Computed values

Sr2Cu2ZrS5(10-1) slab in C2/m, monoclinic, Cu termination above S, from the bulk band edges; r2SCAN; IP 4.7 eV
Ca2MgSb2(010) slab in Cmc2_1, orthorhombic, Ca termination above Sb, from the bulk band edges; r²SCAN+rVV10; IP 2.9 eV
MgMnGa2O6(10-17) slab in R3, rhombohedral, O termination above Mg (out of MgGa), O and Mn, from the bulk band edges; r²SCAN+U; IP 7.3 eV
Sr2SiTe2S2(10-1) slab in P2_1/m, monoclinic, Sr termination above Te, from the bulk band edges; r²SCAN+rVV10; IP 4.1 eV
CdSO4(112) slab in Cmcm, orthorhombic, O termination above O and O, from the bulk band edges; r2SCAN; IP 8.2 eV
Ba3Fe2O6(001) slab in I4/mmm, tetragonal, O termination above Ba, from the bulk band edges; r²SCAN+U; IP 3.8 eV
Ba4TiP4 in P-43n, (110) surface, ending in Ba over P, Ba, BaP, TiP, Ba, P (out of BaP) and BaP, from the bulk band edges; HSE06; IP 2.7 eV
NH4Sn(SO4)F(001) slab in P2_1/c, monoclinic, HO (out of HO2) termination above O, NS (out of NHS), H (out of NHS), O, 2 H, F, O (out of HO2), Sn, Sn, HO2, F, O, 2 H, O, NHS, NHS, O, 2 H, O, F, HO2 and Sn, from the bulk band edges; HSE06; IP 7.8 eV